Q: What does PBEsol on HSE06 geometries give for a Rh_{Sn} center in tetragonal rutile SnO₂ (charge +1, spin 1, about D2h symmetry, nucleus: Sn with 6 O at 2.05 to 2.13 Å, 3.73 Å from the atom with the most spin, mean of 4 alike) (remark: the isotropic part lacks core polarization)?
A: The isotropic ¹¹⁹Sn hyperfine coupling constant A_iso is 18.7 MHz and the axial component b of the tin-119 hyperfine tensor (A∥ = A_iso + 2b) is 0.41 MHz.